DFT results

crystal, space group, case, theory, remark, result
cobalt disilicide, "Fm-3m, cubic", "randomly distributed substitutional Pd on Co sites, Co-site fraction 36%, overall site fraction 12.1/100", PBEsol, -, closest Pd···Pd contact 3.76 Å; smallest separation between any palladium atom and its nearest cobalt neighbour 3.76 Å; smallest separation between any palladium atom and its nearest silicon neighbour 2.40 Å; closest Co···Co contact 3.73 Å; smallest separation between any cobalt atom and its nearest silicon neighbour 2.25 Å; closest Si···Si contact 2.47 Å
"Si-doped AlSb (F-43m, 5.4×10²⁰ cm⁻³, 3.12% of Al sites substituted)", -, "non-SOC calculation, ordered array of charge-neutral dopants, undoped r2SCAN+rVV10 cell parameters", HSE06 on r2SCAN geometries, not checked against measurements, "calculated average energy above Ev of the dopant-induced gap band in the majority-spin channel 1.45 eV; calculated low-energy edge of the spin-majority impurity band (IB) in the forbidden gap, measured from the VB top 1.09 eV; calculated top of the spin-up (majority) in-gap impurity band, referenced to the valence band top 1.54 eV; occupation of the spin-up (majority) impurity band in the bandgap 100 %; percentage silicon character of the dopant-induced in-gap band in the majority spin channel 19 %; weight on the first coordination shell of Si of the majority-spin impurity band (IB) within the bandgap 43 %"
α-Al2O3, R-3c, "Hf on Al's site next to Zn on Al's site, charge +1, spin 1/2, about C1 symmetry, nucleus: Al with 6 O at 1.83 to 1.99 Å, 1.95 Å from the atom with the most spin", HSE06, "HSE06, which gave the structure, may spread the hole too far; the isotropic part lacks core polarization", isotropic hyperfine parameter a for ²⁷Al -13.5 MHz; axial part b of the aluminum-27 hyperfine interaction (A∥ = A_iso + 2b) 0.72 MHz
bixbyite indium oxide, "Ia-3, cubic", "pair made of a gallium substitutional on indium and a nitrogen substitutional on oxygen (Ga(In)–N(O)), charge +2, spin 1/2, on the In site with 6 O at a mean 2.19 Å, about C1 symmetry, nucleus: In with 5 O at 2.10 to 2.17 Å, 3.04 Å from the atom with the most spin", DD-PBE0 on HSE06 geometries, the isotropic part lacks core polarization, Fermi contact hyperfine parameter a of ¹¹⁵In -22.5 MHz; anisotropic ¹¹⁵In hyperfine interaction constant b (A∥ = a + 2b) 3.87 MHz
amorphous ternary oxide containing indium and zinc in a mole ratio of 1 to 1, -, "Zn atom (bonded to 3 O; to 4 O without the defect; 1.97 Å from the defect) at an O vacancy with one H 2.3 Å away (charge -1; as H on metal; the missing O was bonded to 1 In and 3 Zn; the metals nearest to the vacant site are In at 1.9 Å, Zn at 2.0 Å, Zn at 2.2 Å, Zn at 2.2 Å and In at 3.0 Å)", r2SCAN, "not checked against measurements; a learned potential made the glass; it may ionize in a larger cell; metals trap two of the electrons, and in HSE06 such forms are almost never as stable as charge +1; without the cell's charged background, about 0.2 eV higher per unit of positive charge; with the core hole its sign may differ", initial-state Zn 1s core-level binding energy shift relative to the Zn average in the defect-free film 0.59 eV; initial-state Zn 1s core-level binding energy shift relative to the same atom in the defect-free structure 0.70 eV
corundum-type gallium oxide, -, "interstitial fluorine (F(i)), q = -1, defect density 1×10²⁰ cm⁻³, without phonon-carrier scattering, orientational average", PBEsol (partly with r2SCAN force constants) + T-matrix and Boltzmann transport, the same calculation in r2SCAN missed its lab check on dopants that give free carriers; the defect's scattering is probably a little low, lattice contribution to the thermal conductivity at 200 K 23.3 W/mK; lattice contribution to the thermal conductivity at 400 K 10.4 W/mK; lattice contribution to the thermal conductivity at 600 K 6.85 W/mK
α-quartz SiO2, P3221, "S on O's site next to Zr on Si's site, charge +1, spin 1/2, about C1 symmetry, nucleus: Zr with 5 O at 1.90 to 2.57 Å and 1 S at 2.75 Å, part of the defect, 2.75 Å from the atom with the most spin", DD-PBE0 on HSE06 geometries, the isotropic part lacks core polarization, ⁹¹Zr dipolar hyperfine term T (A∥ = a_iso + 2T) 0.38 MHz
C atom in an interstitial position near the boundary between nitrided SiO2 and 4H-SiC polar faces, -, "5.5 Å into the amorphous SiO2 from interface 1, the Si face, (0001), of 4H-SiC against nitrided SiO2, bonded to 1 O + 1 Si at charge +2, bonded to 1 O + 2 Si at charge -1", TASK, one site in one model; includes a wider rearrangement of the stack; the defect moves or rebonds away from this site; the same calculation in HSE06 missed its lab check, "disproportionation energy U_eff for 2 D^q → D^(q+1) + D^(q−1), q = 0 3.41 eV"